DFT results

Cu2InGaO4 (space group C2/m), at 2.5 GPa; MACE-MPA-0 (machine-learned potential) (remark: without LO-TO splitting); highest zone-center phonon frequency: 627 cm⁻¹